First-principles data

* clean Ta(110), surface Ta atom (bonded to 10 Ta, and to Cl and W of the adsorbate; 0.1 Å above the adsorbate-free surface's top heavy atom) beside the adsorbed product of the step WCl4* → WCl3* + Cl* (earlier: WCl5 dissociates at its bond to Cl), coverage = 0.81/nm2: RPBE ΔSCF on r2SCAN+rVV10 geometries (remark: its lab check passed, but had no case like this; the product may have lower forms) E_B(Ta 4f7/2) (E_F = 0, calibrated to one experimental line) 22.14 eV, Ta 4f7/2 CLS relative to the substrate component 0.57 eV